Simulation summary

According to HSE06, CuCdGaS3 (Cm) has an average volume per atom of 21 Å³ per atom.
According to SevenNet-0 (machine-learned potential), OsRuP4 (P2/m) has a modulus of rigidity (Hill average) of 52.71 GPa, a modulus of elasticity (Hill average) of 143.4 GPa, a Poisson's ratio (Voigt–Reuss–Hill average) of 0.360, a polycrystalline longitudinal sound velocity of 5.580 km s⁻¹, a S-wave velocity of the polycrystalline material of 2.608 km s⁻¹ and a Debye temperature from elastic constants of 355.8 K.
At the rVV10 level, the neutral $\mathrm{V_{In}}$ defect (site 2 of 3) in In$_6$P$_5$As (C2) (supercell size: 36 atoms) shows a calculated widest band gap in the vicinity of the Fermi level of 0.295 eV and a calculated ε(lowest unoccupied) − ε(highest occupied) of 0.000 eV.
According to N12, the (11$\bar{2}$0) surface plane of RbBrF$_2$ (R$\bar{3}$m) (film 4.6 angstroms in thickness) has an electron affinity (EA) of 2.9 eV.
According to r2SCAN, the (11$\bar{2}$0) surface plane of CrN$_2$ (P$\bar{6}$m2) (film 9.4 angstroms in thickness) (remark: doubtful) has a maximum atom-resolved spin moment of 2.459 μ_B.
According to HSE06, Ba2UMnS2O4 (I4/mmm) (remark: doubtful: it includes the strain energy of another functional's geometry) has an E$_{form}$ of -2.6 eV per atom.
According to DSH, Mg$_5$ZnO$_6$ (R3) has a calculated widest band gap in the vicinity of the Fermi level of 6.543 eV and a calculated ε(lowest unoccupied) − ε(highest occupied) of 6.543 eV.
At the HSE06 level, Pd$_2$AgAuZn (Cmcm) shows an E$_{form}$ of -0.4 eV per atom.
At the r2SCAN+rVV10+SOC level, WMoRh$_2$ (Pmm2) shows a DOS near E$_F$ (about ±0.4 eV) of 0.744 states/eV per atom.
According to r2SCAN+rVV10, Mg$_3$NiIn$_3$Ge$_2$ (P$\bar{6}$2m) has an average volume per atom of 19 Å³ per atom.
According to PBEsol, Fe4Pt3Pd (P4/mmm) has a unit cell dimension a of 5.362 Å and a c of 3.716 Å.
According to PBEsol, the $\mathrm{In_{V}}$ defect in V$_2$PdAuS$_4$ (P$\bar{3}$m1) (1 in every 8 substituted) has a DOS near E$_F$ (about ±0.4 eV) of 0.425 states/eV per atom, a degree of spin polarisation around E$_F$ of -0.65 %, a cell spin magnetic moment of 2.452 μ_B and a maximum atom-resolved spin moment of 0.616 μ_B.
At the HSE06 level, the (100) surface of Mg3La2Pd2 (C2/m) (9.6 Å film) shows a calculated energy band gap of 0.0 eV.
According to r2SCAN, Ni$_2$B (I4/mmm) has a DOS near E$_F$ (about ±0.4 eV) of 0.397 states/eV per atom.
According to r2SCAN, Co$_7$Ag$_5$Cu$_2$ (P3m1) has a DOS near E$_F$ (about ±0.4 eV) of 0.598 states/eV per atom, a degree of spin polarisation around E$_F$ of -55.47 % and a maximum atom-resolved spin moment of 1.958 μ_B.
According to HSE06, the (100) surface of YPtZnAl2 (I4mm) (12.2 Å film) has a calculated energy band gap of 0.0 eV.
At the PBEsol level, Ga$_2$GeBi (I$\bar{4}$2d) shows a unit cell dimension a of 5.996 Å and a c of 11.98 Å.
According to PBEsol, Rb$_2$Li$_2$SiO$_4$ (P$\bar{1}$) has an E$_{form}$ of -2.3 eV per atom.
At the r2SCAN level, the (100) surface of LaZnPO (P4/nmm) (12.0 Å film) shows a valence band maximum below the vacuum level of 4.0 eV.
According to PBEsol, CaAg2Ga2 (P4/nmm) has a lowest Γ-point phonon frequency excluding acoustic modes (imaginary reported as negative) of 46.92 1/cm.
At the r2SCAN level, InGaSe$_3$ (Cc) shows an average volume per atom of 28 Å³ per atom.
According to sX-LDA, the (010) surface plane of Mg$_2$Cd$_2$S$_3$Se (Cm) (film 8.2 angstroms in thickness) has a calculated minimum vertical band gap of 2.870 eV.
According to r2SCAN, Cr$_9$Li$_2$Si$_{16}$ (P1) (dopants far apart) has a calculated ε(lowest unoccupied) − ε(highest occupied) of 0.000 eV.
At the PBEsol level, the (11$\bar{2}$0) surface plane of V$_4$ZnAlC$_2$ (P$\bar{6}$m2) (film 4.3 angstroms in thickness) shows a DOS near E$_F$ (about ±0.2 eV) of 0.639 states/eV per atom.
According to r2SCAN, EuRu$_2$Si$_2$ (I4/mmm) has a DOS near E$_F$ (about ±0.4 eV) of 1.281 states/eV per atom, a degree of spin polarisation around E$_F$ of 70.18 %, a modulus of rigidity (Hill average) of 76.01 GPa, a modulus of elasticity (Hill average) of 186.2 GPa, a second-order elastic constant C$_{11}$ of 243.6 GPa and a second-order elastic constant C$_{12}$ of 93.04 GPa.
At the PBEsol level, the neutral $\mathrm{V_{Ti}}$ defect (next to 9 Al and 3 Ti) in Ti$_4$NbAl$_5$ (Cm) (supercell size: 30 atoms) shows a DOS near E$_F$ (about ±0.4 eV) of 0.802 states/eV per atom.
At the OFR2 level, YBi2ScO6 (P1) (remark: doubtful: it includes the strain energy of another functional's geometry) shows an E$_{form}$ of -2.4 eV per atom.
At the HSE06 level, the $\mathrm{Hf_{Sr}}$ defect (13-fold site) in Sr$_4$In$_2$N (I4$_1$/amd) (1 in every 16 substituted) shows a DOS near E$_F$ (about ±0.4 eV) of 0.261 states/eV per atom.
According to r2SCAN, Fe$_5$Co$_3$B$_8$ (Cm) has a unit cell dimension a of 10.77 Å, a lattice constant b of 5.890 Å and a c of 3.968 Å.
According to PBEsol, the neutral $\mathrm{V_{Te}}$ defect (next to 1 Mg, 2 Pb and 3 Sn) in MgPbSn$_2$Te$_4$ (P2/m) (supercell size: 32 atoms) has a calculated ε(lowest unoccupied) − ε(highest occupied) of 0.000 eV.
At the r2SCAN+D3(BJ)-ATM level, the neutral $\mathrm{V_{Zn}}$ defect (site 3 of 3) in CdZn$_3$S$_3$Se (Pmm2) (32-atom cell, chemical potentials of the pure elements) shows a formation enthalpy of 4.5 eV.
At the PBEsol level, HfTeH$_2$ (R3m) shows an E$_{form}$ of -0.6 eV per atom.